Computed values

Calculations on a Ga atom (bonded to 4 O; 3.52 Å from the defect) at an O vacancy holding one H (charge +1; as H on metal; the missing O was bonded to 3 Ga; nearest metals Ga at 1.8 Å, Ga at 2.2 Å, Ga at 2.4 Å, Ga at 3.3 Å and Ga at 3.5 Å) in amorphous Ga-Zn-O with Ga:Zn = 5:1 with r2SCAN (remark: such values missed their lab check; a learned potential made the glass) yield a quadrupole coupling C_Q of ⁷¹Ga of 12.0 MHz and a field-gradient asymmetry η of 0.42.
With HSE06 on r2SCAN geometries, we obtain for a Ga atom (bonded to 4 O at 1.79 to 1.88 Å) in amorphous In-Ga-Zn-O (In:Ga:Zn = 2:1:1) (defect-free quenched configuration #7) (remark: such values missed their lab check; a learned potential made the glass) a quadrupole coupling C_Q of ⁷¹Ga of -13.9 MHz.